Task: estimate the DFT (PBEsol) result for a neutral Nb-on-Li antisite in ilmenite-type LiNbO3 in R-3 (40-atom cell).
Answer: average outward displacement of the defect's nearest neighbors -0.089 angstrom and largest displacement magnitude among host-lattice atoms 0.222 angstrom

Task: estimate the DFT (PBEsol) result for In<sub>2</sub>GaSbAs<sub>2</sub> in #156.
Answer: a-axis lattice constant 4.309 angstrom, unit-cell parameter c 10.63 angstrom, theoretical density 5.546 g/cc, average nearest-neighbor distance ⟨d<sub>NN</sub>⟩ 2.615 angstrom and closest atom–atom distance 2.582 angstrom

Q: What does HSE06@PBE give for neutral antisite Mo on the W sublattice (Mo<sub>W</sub>) in WMoTe<sub>4</sub> in #187 (biaxially strained by -1.5% in the (0001) plane, cell of 24 atoms)?
A: The computed largest energy gap near the Fermi level is 1.013 eV and the computed energy separation between the highest filled and lowest empty states is 1.013 eV.

Q: What does DFT (PBE) give for GaAl<sub>2</sub>AsSb<sub>2</sub> in #156?
A: The enthalpy of formation is -0.24 eV per atom.

Q: What does r2SCAN+D3(BJ) give for a 2D form of SnSSe in #8 (1L)?
A: The orientationally averaged effective hole mass (harmonic average) is 0.403 m_0.

Task: estimate the HSE06@PBE result for the (100) facet of HfO<sub>2</sub> in #29 (slab thickness = 7.9 Å).
Answer: E<sub>vac</sub> − E<sub>CBM</sub> 2.43 eV
Measurements on HfO2 (phase not stated) find an electron affinity of 2.5 eV.

Q: What does PET-OMat-S (machine-learned potential) give for Hf<sub>2</sub>InN<sub>3</sub> in #71?
A: The speed of sound (shear waves, polycrystal) is 2.809 km s⁻¹ and the elastic Debye temperature θ<sub>D</sub> is 404.4 K.

Q: What does DFT (PBE) give for the (010) facet of AuAl in #11 (slab thickness = 7.0 Å)?
A: The surface energy per unit area is 0.99 J m⁻².

Q: What does SevenNet-0 (machine-learned potential) give for Mg₂CdZnTeSO₂ in Pm?
A: The mean atomic volume is 19.9 Å^3/atom.

Q: What does DFT (PBEsol) give for the (10-10) surface of CaNi2Si in P63/mmc (10.3 Å film)?
A: The surface energy per unit area is 1.84 J m⁻².

Q: What does DFT-LDA give for the neutral Zn vacancy (V<sub>Zn</sub>) in CuZnS<sub>2</sub> in #115 (supercell of 32 atoms)?
A: The density of states within about 0.4 eV of the Fermi energy is 0.634 states/eV per atom.

Task: estimate the DFT (PBEsol) result for neutral antisite Ti on the Si sublattice (Ti<sub>Si</sub>) (6-fold site) in TiIrSi<sub>2</sub> in #11 (supercell of 32 atoms).
Answer: density of states within about 0.4 eV of the Fermi energy 0.552 states/eV per atom

Task: estimate the HSE06@PBE result for the (10-10) facet of MgZnO<sub>2</sub> in #166 (slab thickness = 5.2 Å).
Answer: valence band maximum below the vacuum level 5.43 eV

Task: estimate the DFT-LDA result for the (11-20) facet of Ti<sub>2</sub>Sn in #194 (slab thickness = 7.0 Å) (remark: doubtful: it includes the strain energy of another functional's geometry).
Answer: surface energy per unit area 1.70 J m⁻²

Task: estimate the r2SCAN meta-GGA result for a 2D form of Ga<sub>6</sub>Te<sub>3</sub>SeS<sub>2</sub> (remark: doubtful).
Answer: valence band maximum below the vacuum level 5.60 eV

Q: What does LAK give for Ba on the K site (Ba<sub>K</sub>) (10-fold site) in K<sub>4</sub>CdAs<sub>2</sub> in #166 (on 1 of 16 sublattice sites)?
A: The computed largest energy gap near the Fermi level is 1.071 eV and the computed energy separation between the highest filled and lowest empty states is 0.000 eV.